DFT results

Pd₇Se₂ [P2₁/c, No. 14], after r2SCAN structural relaxation, unit cell with b < a < c by LAK -> average carrier speed at the Fermi level 3.06 ×10⁵ m/s
gas-phase reaction RhCp(CO)2 → Rh(CO)2 + Cp by a collision-limit estimate on r2SCAN-D4//PBE0-D3(BJ) with Lindemann falloff (remark: not checked against measurements) -> log10 of the upper limit to the rate constant in s⁻¹ at 300 °C in 100 Pa of N₂ -12.7
gaseous RuO, name: ruthenium monoxide by ωB97M-V//ωB97X-D3(BJ) -> first vertical ionization energy 8.41 eV
RuSi(110) (CsCl type, Ru/Si-terminated): cyclo[C(CCH₂)CHCHCHCH]* → cyclo[C(CCH₂)CCHCHCH]* + H* by RPBE//rev-vdW-DF2 (remark: the barrier may be too low, as DFT didn't follow the whole path) -> activation energy from the adsorbed reactant 0.79 eV, E_TS − E(gas-phase reactant) 0.17 eV